First-principles data

compound & case & theory & remark & E_b (positive = bound) vs. H_i at 6.8 Å depth in 4H-SiC, E_F = E_VBM of 4H-SiC [eV] \\
\hline
N on Si's site with added H near the interface of nitrided SiO2 on 4H-SiC(11-20) & 2.3 Å into the 4H-SiC from interface 1 & HSE06 & one site in one model; includes a wider rearrangement of the stack; the passivant doesn't stay bonded at the defect; its depth differs with its charge; not checked against measurements & 1.74 \\